DFT results

crystal  symmetry  theory  electron band mass [m0]
AuIrS2  R-3m  r2SCAN meta-GGA  0.38
FrScSe2  P63/mmc  HSE06 hybrid DFT  0.50